At the HSE06 level, the point defect Ta_Mg in ordered Mg0.75Cd0.25Te (space group P-43m, cubic) (ordered compound, μ_i set to the pure elements) (remark: a hybrid suits this metal reservoir poorly; not checked against measurements) shows a formation energy with the Fermi level at midgap of 3.53 eV, a ground-state defect charge for E_F − E_V = E_g/2 of 1 e, a defect formation energy of the +3 charge state for E_F at the valence band edge of 1.28 eV, a defect formation energy of the +2 charge state for E_F at the valence band edge of 1.48 eV, a defect formation energy of the +1 charge state for E_F at the valence band edge of 2.15 eV and a defect formation energy of the 0 charge state for E_F at the valence band edge of 4.32 eV.

At the r2SCAN with HSE06 band edges level, the point defect Pt_Zn in ordered Mg0.25Zn0.75Se (space group P-43m, cubic) (ordered compound, μ_i set to the pure elements) (remark: not checked against measurements) shows a formation energy with the Fermi level at midgap of 3.01 eV and a ground-state defect charge for E_F − E_V = E_g/2 of 0.00 e.

At the rev-vdW-DF2 with HSE06 band edges level, the point defect K_Ca in α-calcium difluoride (using elemental reference phases for the atomic chemical potentials) (remark: not checked against measurements) shows a formation energy with the Fermi level at midgap of 4.15 eV and a ground-state defect charge for E_F − E_V = E_g/2 of -1 e.

At the r2SCAN+rVV10 with HSE06 band edges level, the point defect Mn_i in diarsenic triselenide (space group C2/m, monoclinic) (using elemental reference phases for the atomic chemical potentials) (remark: a lower state may be missing; not checked against measurements) shows a formation energy with the Fermi level at midgap of -0.69 eV and a ground-state defect charge for E_F − E_V = E_g/2 of 2 e.

According to r2SCAN with HSE06 band edges, the point defect Cd_Te in paratellurite (tellurium(IV) oxide) (using elemental reference phases for the atomic chemical potentials) (remark: not checked against measurements) has a formation energy with the Fermi level at midgap of 0.07 eV and a ground-state defect charge for E_F − E_V = E_g/2 of -2 e.

According to r2SCAN with HSE06 band edges, Ni on Al's site in Al7BN8 (space group Cm) (an ordered alloy, on the 4b site with 4 N neighbours at a mean 1.90 Å, with the pure elements as reservoirs) (remark: not checked against measurements) has a formation energy with the Fermi level at midgap of 4.48 eV and a ground-state defect charge for E_F − E_V = E_g/2 of -1 e.

At the HSE06 level, the point defect K_i in zinc-blende ZnTe (using elemental reference phases for the atomic chemical potentials) (remark: a lower state may be missing; not checked against measurements) shows a formation energy with the Fermi level at midgap of 1.21 eV, a ground-state defect charge for E_F − E_V = E_g/2 of 1 e and a defect formation energy of the +1 charge state for E_F at the valence band edge of 0.05 eV.

At the r2SCAN with HSE06 band edges level, the point defect Ni_Al in ordered Ga0.25Al0.75P (space group P-43m, cubic) (ordered compound, μ_i set to the pure elements) (remark: not checked against measurements) shows a formation energy with the Fermi level at midgap of 2.33 eV and a ground-state defect charge for E_F − E_V = E_g/2 of -1 e.